DFT results

We ran the study of adsorption in the RPA (on RPBE's orbitals and r²SCAN+rVV10's structures) on the (001) surface of Ba3In2O6 (I4/mmm) (sites: 1) and found that its adsorption energy of CO in the RPA is 0.22 eV.
When the (110) surface of tetragonal HoNi4Zn8 intermetallic (I4/mmm) is calculated with RPA, on RPBE's structures, the adsorption energy of CO in the RPA is -1.08 eV.
We ran RPA, on RPBE's structures on the (0001) surface of Rh3Al4 (R-3m) and found that its adsorption energy of CO in the RPA is -1.24 eV.
When an orthorhombic barium rhodium silicide BaRh3Si2(101) slab (Imma) is calculated with RPA, on RPBE's structures, the adsorption energy of CO in the RPA is -1.75 eV.